{"formula": "Ba3SrIr2O8", "sg": "Amm2", "xc": "SevenNet-l3i5 (machine-learned potential)", "enthalpy of formation [eV atom⁻¹]": -1.87}
{"formula": "pyrite-type PbO2", "sg": "Pa-3", "case": "(001) surface, 8.1 Å film", "xc": "DFT-PBEsol", "electron affinity [eV]": 7.13}